Simulation summary

Q: What does HSE06+D3 give for ZrSnO4 (space group Cmmm)?
A: The net magnetic moment μ is 0.00 μB per atom.

Task: estimate the r²SCANh result for Dy2MnPdO6 (space group P21/c) (remark: 4f moments left out).
Answer: net magnetic moment μ 0.00 μB per atom

Q: What does r2SCAN give for Zr5Bi (space group C2/m)?
A: The net magnetic moment μ is 0.00 μB per atom.

Task: estimate the PBE0 result for NdScO3 (space group Pnma) (remark: 4f moments left out).
Answer: net magnetic moment μ 0.00 μB per atom